Calculated properties

1. LaPtB (space group P213): DFT-r2SCAN net magnetic moment μ 0.00 μB per atom
2. orthorhombic NO3PTi (space group Ama2, no. 40): r2SCAN+D4 net magnetic moment μ 0.00 μB per atom
3. cubic Br12Ga4Rb3Sb (space group I23, no. 197): r2SCAN+rVV10 net magnetic moment μ 0.00 μB per atom
4. cubic indium monosulfide (space group Fm-3m, no. 225): DFT-r2SCAN net magnetic moment μ 0.00 μB per atom
5. Th2SbTe (space group Fm-3m): r2SCAN+rVV10 net magnetic moment μ 0.00 μB per atom
6. CsRbSeO4 (space group P-3m1): DFT-r2SCAN net magnetic moment μ 0.00 μB per atom
7. rhombohedral AcPt2Ra (space group R-3m, no. 166): DFT-r2SCAN net magnetic moment μ 0.00 μB per atom
8. trigonal O6Sb2Y (space group P-31m, no. 162): DFT-PBEsol net magnetic moment μ 0.00 μB per atom